Relaxed structures from a DFT study of these cases:
- an As vacancy with added H near the interface of Al2O3 on Ga-terminated GaAs(001)
- an As vacancy near the interface of Al2O3 on Ga-terminated GaAs(001)

They can include metastable forms and reference structures, such as a clean host or a free molecule. Learned potentials proposed many of the starting structures, and made any amorphous part.

A periodic cell (Al56As47Ga56H2O95, charge +3), relaxed in HSE06:
256
Lattice="11.3358 0 0 0 11.3358 0 -0.0466 0.1965 31.2178" pbc="T T T"
Ga 8.642 8.716 0.166
Ga 2.584 8.839 0.232
Ga 8.182 2.752 0.268
Ga 0.113 11.283 0.3
Ga 5.275 0.499 0.424
Ga 5.712 5.439 0.381
Ga 2.952 3.024 0.83
As 9.806 4.322 1.399
As 7.01 7.278 1.436
As 1.262 7.171 1.473
As 4.097 10.113 1.674
As 9.885 10.084 1.733
As 1.352 1.487 1.775
As 6.951 1.474 1.861
As 4.368 4.434 2.079
Ga 8.428 5.787 2.883
Ga 11.221 3.013 2.978
Ga 5.592 8.646 2.958
Ga 11.289 8.564 3.03
Ga 2.675 5.881 3.05
Ga 2.758 0.123 3.196
Ga 8.441 0.072 3.174
Ga 5.725 2.951 3.372
As 9.825 7.165 4.42
As 4.152 7.281 4.443
As 9.841 1.603 4.479
As 1.307 4.39 4.455
As 1.315 10.01 4.512
As 6.979 9.991 4.502
As 4.175 1.534 4.608
As 7.139 4.479 4.56
Ga 5.605 0.101 5.944
Ga 11.249 0.145 5.868
Ga 2.719 2.989 5.915
Ga 8.484 3.009 5.945
Ga 5.575 5.845 5.855
Ga 11.242 5.798 5.874
Ga 8.423 8.579 5.867
Ga 2.763 8.652 5.912
As 1.313 1.548 7.334
As 7.024 1.571 7.314
As 4.168 4.418 7.295
As 1.331 7.222 7.308
As 6.984 7.222 7.33
As 9.834 10.043 7.276
As 9.871 4.409 7.371
As 4.162 10.055 7.354
Ga 2.739 0.135 8.736
Ga 8.452 0.146 8.682
Ga 5.569 2.976 8.693
Ga 2.754 5.819 8.71
Ga 8.416 5.823 8.729
Ga 5.574 8.643 8.733
Ga 11.249 8.648 8.706
Ga 11.252 2.966 8.752
As 4.16 1.558 10.143
As 1.339 4.399 10.127
As 6.99 4.389 10.132
As 7.028 10.081 10.104
As 9.833 1.528 10.177
As 4.134 7.264 10.168
As 9.827 7.255 10.16
As 1.315 10.053 10.182
Ga 5.612 0.124 11.488
Ga 2.704 2.953 11.518
Ga 8.396 2.966 11.531
Ga 5.59 5.846 11.495
Ga 11.261 5.817 11.518
Ga 8.419 8.714 11.536
Ga 11.276 0.152 11.604
Ga 2.681 8.62 11.623
As 4.097 4.45 12.836
As 9.873 4.353 12.906
As 7.067 7.245 12.95
As 1.345 1.573 13.049
As 6.899 1.583 13.005
As 4.192 10.111 12.97
As 1.236 7.192 13.077
As 9.848 10.048 13.08
Ga 5.287 8.332 14.15
Ga 8.681 0.495 14.197
Ga 5.45 3.124 14.285
Ga 8.56 5.822 14.287
Ga 2.843 0.193 14.434
Ga 11.248 3.034 14.432
Ga 2.679 5.678 14.371
Ga 11.241 8.645 14.589
As 6.949 4.539 15.526
As 3.913 1.964 15.833
As 4.063 7.091 15.79
As 1.541 10.027 15.811
As 9.811 1.68 15.976
As 1.312 4.352 15.957
As 9.767 7.081 15.967
Ga 0.094 0.164 17.033
Ga 5.683 1.177 17.114
Ga 8.22 3.295 17.073
Ga 5.55 5.721 17.123
Ga 2.724 8.41 17.337
Ga 0.185 5.99 17.383
Ga 2.203 2.799 17.677
O 5.444 10.885 17.679
H 4.809 4.591 17.921
O 7.001 2.149 17.966
Ga 8.492 6.601 18.028
O 1.042 7.613 17.968
O 1.198 1.25 18.216
O 6.629 6.868 18.152
O 8.842 4.59 18.279
O 10.928 10.399 18.403
O 4.017 8.463 18.663
O 0.059 4.9 18.91
Al 0.157 8.823 18.99
O 2.689 3.869 19.11
O 9.662 7.501 19.139
Al 5.543 10.619 19.353
O 1.749 9.828 19.454
Al 0.96 11.413 19.634
Al 9.954 3.994 19.671
Al 7.131 2.179 19.77
Al 5.896 7.566 19.753
O 6.525 9.296 19.919
O 8.953 2.371 20.027
O 6.712 0.477 20.108
Al 3.207 9.055 20.117
O 6.452 3.76 20.191
Al 4.33 4.003 20.17
Al 1.301 4.491 20.227
O 4.894 5.833 20.246
O 4.12 10.676 20.458
O 4.359 2.301 20.587
O 0.19 3.079 20.581
O 7.393 6.863 20.581
O 2.245 7.526 20.702
O 10.83 11.413 20.736
Al 9 7.639 20.789
O 11.204 8.644 20.761
Al 7.272 5.134 20.946
O 1.919 0.872 21.011
O 9.095 4.891 20.961
O 4.601 8.161 21.113
Al 7.418 10.452 21.131
Al 9.692 1.327 21.244
Al 3.602 6.552 21.236
O 8.782 9.328 21.234
Al 3.696 0.888 21.297
O 2.878 4.812 21.344
O 0.374 5.527 21.465
Al 0.697 7.275 21.544
Al 10.367 9.957 21.676
Al 0.931 2.063 21.859
O 8.514 0.336 22.065
O 9.854 7.087 22.293
Al 10.09 5.252 22.434
Al 5.185 9.042 22.549
O 6.784 5.136 22.634
O 6.419 10.311 22.632
O 10.7 1.76 22.664
O 1.945 2.941 22.967
O 4.043 0.642 23.076
O 3.606 6.615 23.051
O 6.685 2.05 23.2
Al 2.85 4.518 23.188
O 1.034 7.652 23.221
O 6.218 7.748 23.218
O 9.056 3.785 23.342
O 10.82 9.863 23.344
Al 5.428 6.077 23.453
O 3.704 9.301 23.508
Al 7.277 3.696 23.559
O 4.56 4.395 23.585
Al 7.68 0.253 23.686
Al 10.673 7.451 23.964
Al 2.619 7.869 24.004
Al 5.29 1.445 24.079
Al 9.845 2.386 24.064
O 10.768 5.662 24.063
O 1.568 0.691 24.238
Al 7.345 8.593 24.295
Al 3.086 10.886 24.277
O 8.317 10.052 24.439
Al 0.446 10.7 24.523
Al 1.534 2.64 24.715
O 8.742 1.284 24.818
O 2.008 4.503 24.8
O 8.86 7.68 24.797
O 1.828 9.643 24.994
O 6.423 0.376 25.09
O 11.13 2.987 25.071
O 6.794 4.107 25.181
O 5.31 6.189 25.176
O 4.581 2.51 25.276
Al 4.991 4.314 25.362
Al 10.912 4.712 25.497
Al 9.576 9.374 25.533
O 11.061 8.175 25.611
O 2.345 7.153 25.678
O 6.178 8.872 25.665
O 4.018 11.344 25.743
O 10.666 10.779 25.88
Al 1.352 8.491 26.305
Al 5.643 10.475 26.313
Al 7.769 1.107 26.387
O 2.016 2.224 26.41
O 9.386 5.109 26.353
Al 5.868 7.264 26.407
Al 3.697 1.649 26.49
Al 2.273 5.435 26.452
Al 8.974 7.055 26.596
Al 7.599 4.526 26.744
O 3.852 4.644 26.653
O 0.545 5.131 26.895
O 7.353 6.47 26.869
O 7.932 2.728 27.013
O 8.906 8.896 27.099
O 6.668 11.449 27.535
O 4.649 7.206 27.639
Al 10.536 11.085 27.615
O 9.043 0.641 27.818
Al 0.842 2.293 27.8
O 6.061 4.488 27.798
O 2.086 9.064 27.801
O 4.772 9.831 27.776
O 0.686 0.562 28.091
O 4.353 1.627 28.099
O 10.639 3.107 28.057
O 9.934 6.892 28.071
Al 10.35 5.128 28.15
Al 4.46 5.478 28.187
Al 8.977 2.614 28.436
O 2.655 5.639 28.426
Al 3.73 8.514 28.394
O 11.013 9.69 28.545
O 8.561 4.472 28.741
Al 4.812 11.288 28.726
Al 9.661 8.548 28.801
Al 1.43 10.379 28.954
O 1.914 2.918 29.059
Al 7.682 11.43 29.182
Al 6.865 4.778 29.317
O 3.034 11.322 29.297
Al 3.172 1.755 29.452
Al 1.709 4.713 29.562
O 0.027 5.291 29.653
O 8.406 9.822 29.702
O 5.378 5.738 29.776
O 8.245 1.837 29.884
O 6.001 11.435 30.023
O 3.527 8.471 30.075
H 10.715 0.942 30.371
O 9.784 7.746 30.508
O 1.188 10.175 30.728
O 4.007 2.034 30.958
O 6.952 4.285 30.985
O 2.249 4.622 31.154
Ga 10.839 6.288 31.165

A periodic cell (Al56As47Ga56H2O95, charge +1), relaxed in HSE06:
256
Lattice="11.3358 0 0 0 11.3358 0 -0.0466 0.1965 31.2178" pbc="T T T"
Ga 8.641 8.72 0.167
Ga 2.573 8.842 0.232
Ga 8.175 2.759 0.26
Ga 0.11 11.291 0.302
Ga 5.27 0.503 0.43
Ga 5.711 5.443 0.361
Ga 2.944 3.03 0.834
As 9.796 4.332 1.402
As 7 7.287 1.433
As 1.248 7.181 1.477
As 4.086 10.121 1.676
As 9.875 10.097 1.736
As 1.343 1.497 1.783
As 6.942 1.492 1.861
As 4.362 4.451 2.07
Ga 8.42 5.803 2.898
Ga 11.214 3.028 2.996
Ga 11.281 8.58 3.045
Ga 5.586 8.661 2.972
Ga 2.67 5.899 3.064
Ga 2.752 0.136 3.211
Ga 8.431 0.092 3.188
Ga 5.715 2.973 3.383
As 9.813 7.187 4.433
As 9.828 1.626 4.492
As 1.297 4.413 4.468
As 4.142 7.305 4.455
As 1.305 10.03 4.526
As 6.963 10.017 4.515
As 4.165 1.556 4.618
As 7.127 4.501 4.572
Ga 11.239 0.17 5.895
Ga 2.71 3.013 5.941
Ga 11.231 5.823 5.905
Ga 5.569 5.877 5.882
Ga 8.415 8.612 5.893
Ga 2.756 8.679 5.944
Ga 5.586 0.128 5.982
Ga 8.473 3.035 5.974
As 7.017 1.597 7.336
As 4.159 4.451 7.308
As 1.317 7.256 7.331
As 6.97 7.267 7.347
As 9.824 10.076 7.3
As 1.298 1.578 7.354
As 9.854 4.443 7.399
As 4.136 10.089 7.394
Ga 8.443 0.176 8.733
Ga 5.566 3.018 8.722
Ga 2.745 5.852 8.742
Ga 2.699 0.167 8.801
Ga 11.233 2.989 8.793
Ga 8.402 5.877 8.768
Ga 5.572 8.691 8.782
Ga 11.245 8.691 8.753
As 4.157 1.597 10.149
As 1.325 4.434 10.144
As 6.989 4.434 10.149
As 9.821 1.56 10.219
As 4.119 7.306 10.19
As 9.812 7.315 10.194
As 7.026 10.118 10.154
As 1.248 10.114 10.261
Ga 5.648 0.229 11.54
Ga 2.697 2.982 11.537
Ga 5.572 5.871 11.524
Ga 11.251 5.865 11.545
Ga 8.378 2.998 11.578
Ga 8.452 8.796 11.633
Ga 2.67 8.679 11.653
Ga 11.155 0.17 11.768
As 9.892 4.385 12.92
As 4.073 4.487 12.855
As 6.942 1.66 13.027
As 7.071 7.27 12.951
As 4.189 10.188 12.962
As 1.365 1.593 13.064
As 1.21 7.263 13.089
As 9.648 10.189 13.298
Ga 5.31 8.416 14.113
Ga 5.381 3.089 14.295
Ga 8.541 5.823 14.305
Ga 11.302 3.066 14.445
Ga 2.664 5.736 14.366
Ga 2.897 0.279 14.499
Ga 11.182 8.728 14.586
Ga 8.111 0.343 14.797
As 6.946 4.504 15.51
As 4.106 7.136 15.731
As 1.562 10.045 15.805
As 9.901 1.721 15.899
As 4.188 1.771 15.968
As 1.438 4.328 15.968
As 9.825 7.055 15.962
Ga 6.338 0.635 16.635
Ga 0.14 0.227 17.028
Ga 8.306 3.248 16.997
Ga 5.577 5.748 17.061
Ga 2.777 8.403 17.309
Ga 0.249 5.935 17.36
Ga 2.418 2.709 17.646
O 5.415 10.853 17.678
O 7.178 2.002 17.832
H 4.755 4.752 17.945
Ga 8.507 6.598 17.976
O 1.094 7.582 17.969
O 6.636 6.927 18.098
O 1.297 1.231 18.234
O 8.807 4.615 18.227
O 11.013 10.412 18.406
O 4.101 8.357 18.675
O 0.052 4.84 18.894
Al 0.237 8.824 18.964
O 2.757 3.804 19.143
O 9.623 7.475 19.151
Al 5.558 10.762 19.342
O 1.83 9.798 19.426
Al 7.223 2.167 19.595
Al 9.865 4.071 19.632
Al 5.909 7.771 19.6
Al 0.996 11.381 19.613
O 6.547 9.415 19.881
O 9.003 2.4 20.006
O 6.418 3.676 20.041
O 6.742 0.544 20.118
Al 3.268 9.01 20.103
Al 4.391 3.871 20.15
Al 1.281 4.436 20.227
O 4.961 5.599 20.473
O 7.267 6.93 20.545
O 4.157 10.647 20.49
O 0.226 3.032 20.638
O 2.301 7.494 20.693
O 11.262 8.635 20.733
O 10.846 11.397 20.727
O 4.317 2.272 20.777
Al 6.997 5.185 20.843
Al 8.909 7.61 20.768
O 8.955 4.953 20.908
O 1.922 0.775 21.061
O 4.66 8.11 21.07
Al 7.445 10.493 21.109
Al 9.734 1.344 21.225
Al 3.628 6.479 21.247
O 8.788 9.332 21.19
Al 3.682 0.819 21.363
O 2.727 4.841 21.403
O 0.254 5.543 21.387
Al 0.732 7.244 21.488
Al 10.383 9.921 21.633
Al 0.956 2.007 21.875
O 8.535 0.356 22.056
O 9.759 7.114 22.292
Al 9.995 5.278 22.366
Al 5.201 9.02 22.51
O 6.736 5.107 22.599
O 6.441 10.298 22.618
O 10.727 1.703 22.692
O 1.972 2.857 23.009
O 4.045 0.595 23.132
O 3.647 6.641 23.05
O 6.684 2.026 23.208
Al 2.811 4.454 23.184
O 1.035 7.608 23.182
O 6.221 7.74 23.226
O 9.047 3.754 23.283
O 10.809 9.8 23.325
Al 5.413 6.066 23.44
Al 7.273 3.684 23.506
O 3.716 9.287 23.485
O 4.515 4.382 23.607
Al 7.681 0.257 23.664
Al 10.656 7.452 23.905
Al 9.837 2.375 24.041
O 10.715 5.658 24.014
Al 2.62 7.853 23.969
Al 5.293 1.434 24.084
O 1.563 0.648 24.277
Al 7.336 8.605 24.278
Al 3.09 10.848 24.298
O 8.315 10.058 24.438
Al 0.436 10.658 24.495
Al 1.502 2.591 24.726
O 8.737 1.28 24.815
O 1.94 4.487 24.791
O 8.836 7.684 24.803
O 1.825 9.596 24.964
O 6.419 0.36 25.097
O 11.106 2.972 25.076
O 6.808 4.092 25.147
O 5.334 6.167 25.173
O 4.601 2.488 25.299
Al 5.001 4.3 25.354
Al 10.929 4.719 25.447
Al 9.567 9.352 25.516
O 11.052 8.142 25.587
O 2.343 7.129 25.656
O 6.18 8.867 25.67
O 4.004 11.313 25.78
O 10.671 10.746 25.865
O 9.392 5.102 26.333
Al 1.344 8.458 26.28
Al 5.641 10.462 26.319
Al 7.76 1.097 26.37
O 2.014 2.213 26.418
Al 2.258 5.419 26.423
Al 5.875 7.252 26.396
Al 3.694 1.632 26.495
O 3.837 4.635 26.627
Al 8.978 7.045 26.579
Al 7.603 4.516 26.712
O 0.532 5.134 26.879
O 7.358 6.461 26.879
O 7.922 2.717 27.006
O 8.913 8.896 27.099
O 6.658 11.448 27.543
O 4.641 7.198 27.621
Al 10.525 11.06 27.596
O 9.04 0.629 27.807
Al 0.832 2.276 27.799
O 6.052 4.479 27.767
O 2.078 9.051 27.776
O 4.782 9.815 27.794
O 0.673 0.545 28.081
O 4.349 1.626 28.108
O 10.635 3.098 28.056
Al 10.35 5.12 28.123
O 9.931 6.885 28.062
Al 4.448 5.468 28.16
Al 8.971 2.608 28.424
O 2.648 5.62 28.414
Al 3.721 8.504 28.382
O 11.01 9.677 28.546
O 8.556 4.464 28.722
Al 4.814 11.285 28.725
Al 9.656 8.537 28.794
Al 1.422 10.366 28.944
O 1.9 2.902 29.061
Al 7.679 11.429 29.178
Al 6.859 4.776 29.286
O 3.027 11.313 29.285
Al 3.163 1.745 29.455
Al 1.7 4.703 29.552
O 0.019 5.285 29.64
O 8.4 9.822 29.699
O 5.372 5.732 29.751
O 8.242 1.835 29.876
O 5.997 11.436 30.028
O 3.494 8.461 30.061
H 10.717 0.952 30.37
O 9.775 7.742 30.502
O 1.181 10.182 30.722
O 3.994 2.032 30.96
O 6.949 4.289 30.959
O 2.239 4.62 31.145
Ga 10.834 6.282 31.159

A periodic cell (Al56As47Ga56H2O95, net moment 1 μB), relaxed in HSE06:
256
Lattice="11.3358 0 0 0 11.3358 0 -0.0466 0.1965 31.2178" pbc="T T T"
Ga 8.64 8.719 0.167
Ga 2.568 8.842 0.23
Ga 8.173 2.76 0.26
Ga 0.107 11.292 0.303
Ga 5.269 0.501 0.433
Ga 5.712 5.441 0.358
Ga 2.942 3.029 0.836
As 9.795 4.33 1.401
As 7 7.285 1.432
As 1.247 7.18 1.476
As 4.083 10.118 1.674
As 9.874 10.097 1.736
As 1.342 1.497 1.783
As 6.941 1.492 1.861
As 4.363 4.451 2.068
Ga 8.419 5.8 2.905
Ga 11.212 3.026 3.002
Ga 5.584 8.659 2.976
Ga 2.67 5.899 3.07
Ga 11.28 8.579 3.051
Ga 2.75 0.135 3.215
Ga 8.429 0.089 3.193
Ga 5.713 2.972 3.387
As 9.813 7.185 4.435
As 9.826 1.624 4.492
As 1.297 4.412 4.469
As 4.142 7.305 4.457
As 1.304 10.029 4.529
As 6.961 10.014 4.517
As 4.164 1.554 4.62
As 7.126 4.498 4.576
Ga 11.235 0.168 5.904
Ga 11.233 5.822 5.915
Ga 5.569 5.877 5.893
Ga 8.413 8.609 5.904
Ga 5.583 0.126 5.992
Ga 2.711 3.013 5.951
Ga 8.472 3.029 5.983
Ga 2.757 8.679 5.953
As 7.016 1.593 7.341
As 4.16 4.451 7.313
As 1.321 7.255 7.335
As 9.82 10.073 7.304
As 1.295 1.576 7.354
As 9.853 4.439 7.4
As 6.97 7.264 7.356
As 4.135 10.087 7.402
Ga 8.432 0.164 8.75
Ga 5.571 3.02 8.736
Ga 2.691 0.164 8.814
Ga 11.233 2.988 8.802
Ga 2.754 5.858 8.758
Ga 8.4 5.866 8.783
Ga 5.574 8.691 8.802
Ga 11.248 8.692 8.764
As 4.153 1.597 10.146
As 1.326 4.436 10.145
As 9.818 1.555 10.217
As 6.985 4.435 10.167
As 4.124 7.306 10.204
As 9.816 7.309 10.19
As 7.022 10.114 10.176
As 1.253 10.105 10.271
Ga 2.7 2.985 11.541
Ga 5.601 0.207 11.563
Ga 8.376 2.988 11.588
Ga 5.592 5.903 11.566
Ga 11.252 5.865 11.556
Ga 2.703 8.695 11.69
Ga 8.436 8.749 11.654
Ga 11.153 0.165 11.771
As 9.896 4.377 12.925
As 4.072 4.495 12.85
As 6.932 1.64 13.021
As 7.032 7.301 12.996
As 4.226 10.135 12.999
As 1.362 1.594 13.059
As 1.216 7.268 13.09
As 9.646 10.173 13.289
Ga 5.387 3.093 14.282
Ga 8.531 5.846 14.266
Ga 2.7 5.775 14.376
Ga 2.915 0.26 14.451
Ga 11.308 3.062 14.455
Ga 5.706 8.803 14.484
Ga 11.194 8.736 14.593
Ga 8.073 0.281 14.788
As 6.945 4.512 15.494
As 4.184 7.189 15.646
As 1.588 10.042 15.807
As 9.898 1.692 15.88
As 4.177 1.772 15.941
As 1.45 4.342 15.966
As 9.828 7.047 15.954
Ga 6.308 0.628 16.617
Ga 0.172 0.238 17.019
Ga 8.299 3.227 16.952
Ga 5.535 5.755 17.029
Ga 2.842 8.333 17.259
Ga 0.241 5.931 17.369
Ga 2.421 2.728 17.639
O 5.373 10.893 17.705
O 7.185 1.987 17.818
Ga 8.468 6.59 17.934
H 4.786 4.719 17.955
O 1.129 7.574 17.976
O 6.606 6.92 18.09
O 1.316 1.247 18.243
O 8.767 4.607 18.19
O 11.062 10.426 18.415
O 4.132 8.351 18.68
O 0.029 4.798 18.895
Al 0.357 8.866 18.957
O 2.763 3.803 19.164
O 9.551 7.396 19.16
Al 5.565 10.788 19.357
O 1.873 9.829 19.455
Al 7.25 2.166 19.572
Al 9.796 4.12 19.596
Al 5.895 7.807 19.559
Al 1.017 11.408 19.619
O 6.554 9.434 19.875
O 9.02 2.418 20.005
O 6.42 3.667 20.009
O 6.759 0.558 20.125
Al 4.449 3.821 20.067
Al 3.292 8.999 20.105
Al 1.255 4.406 20.246
O 4.929 5.527 20.524
O 4.19 10.629 20.531
O 7.195 6.943 20.559
O 0.265 2.983 20.689
O 2.303 7.492 20.677
O 11.268 8.621 20.694
O 10.863 11.4 20.735
O 4.333 2.249 20.753
Al 6.933 5.196 20.838
Al 8.853 7.592 20.756
O 8.895 4.965 20.9
O 1.945 0.752 21.093
O 4.66 8.088 21.064
Al 7.463 10.504 21.103
Al 9.771 1.369 21.227
O 8.79 9.331 21.17
Al 3.604 6.451 21.254
Al 3.702 0.81 21.372
O 0.182 5.547 21.353
O 2.624 4.885 21.459
Al 0.728 7.225 21.455
Al 10.392 9.902 21.599
Al 0.988 1.976 21.921
O 8.551 0.374 22.05
Al 9.957 5.29 22.348
O 9.711 7.123 22.29
Al 5.201 9.024 22.486
O 6.717 5.103 22.604
O 6.46 10.292 22.619
O 10.746 1.678 22.728
O 2.003 2.836 23.047
O 4.055 0.603 23.144
O 3.65 6.657 23.056
O 6.683 2.027 23.21
Al 2.788 4.459 23.2
O 1.027 7.594 23.156
O 6.209 7.747 23.229
O 9.045 3.745 23.266
O 10.805 9.772 23.304
Al 5.4 6.074 23.442
Al 7.273 3.686 23.5
O 3.714 9.297 23.469
O 4.49 4.392 23.629
Al 7.688 0.267 23.654
Al 10.641 7.463 23.876
Al 9.838 2.378 24.045
O 10.692 5.666 23.999
Al 2.609 7.863 23.952
Al 5.298 1.441 24.094
O 1.558 0.636 24.276
Al 7.327 8.625 24.262
Al 3.091 10.848 24.291
O 8.318 10.071 24.437
Al 0.427 10.645 24.47
Al 1.491 2.587 24.742
O 8.734 1.287 24.818
O 1.895 4.501 24.802
O 8.821 7.696 24.803
O 1.819 9.583 24.943
O 6.421 0.362 25.1
O 11.099 2.975 25.09
O 6.816 4.092 25.145
O 5.346 6.167 25.178
O 4.615 2.49 25.317
Al 5.007 4.306 25.361
Al 10.952 4.735 25.431
Al 9.56 9.349 25.51
O 2.338 7.131 25.648
O 11.043 8.136 25.575
O 6.183 8.874 25.671
O 3.998 11.312 25.782
O 10.674 10.738 25.852
O 9.4 5.107 26.325
Al 1.335 8.457 26.267
Al 5.64 10.466 26.317
Al 7.757 1.098 26.367
O 2.015 2.209 26.423
Al 2.252 5.43 26.424
Al 5.884 7.259 26.395
Al 3.696 1.63 26.498
O 3.828 4.643 26.622
Al 8.983 7.046 26.57
Al 7.611 4.52 26.708
O 0.528 5.147 26.887
O 7.364 6.465 26.887
O 7.919 2.718 27.007
O 8.916 8.903 27.099
O 6.654 11.451 27.545
O 4.642 7.203 27.615
Al 10.522 11.052 27.584
O 9.039 0.626 27.8
Al 0.827 2.273 27.802
O 6.047 4.482 27.756
O 2.073 9.055 27.761
O 4.78 9.818 27.794
O 0.666 0.542 28.074
O 4.349 1.629 28.111
O 10.634 3.099 28.058
Al 10.352 5.125 28.114
O 9.931 6.889 28.058
Al 4.446 5.474 28.153
Al 8.97 2.609 28.421
O 2.648 5.627 28.415
Al 3.715 8.507 28.372
O 11.009 9.676 28.542
O 8.552 4.467 28.712
Al 4.814 11.287 28.726
Al 9.654 8.538 28.792
Al 1.418 10.365 28.939
O 1.898 2.902 29.06
Al 7.679 11.43 29.176
Al 6.855 4.778 29.276
O 3.023 11.315 29.279
Al 3.161 1.745 29.456
Al 1.697 4.705 29.55
O 0.017 5.286 29.637
O 5.371 5.734 29.745
O 8.399 9.823 29.698
O 8.241 1.834 29.871
O 3.48 8.465 30.05
O 5.996 11.435 30.029
H 10.717 0.953 30.368
O 9.774 7.742 30.499
O 1.178 10.183 30.718
O 6.946 4.286 30.948
O 3.993 2.03 30.96
O 2.241 4.617 31.14
Ga 10.831 6.281 31.159
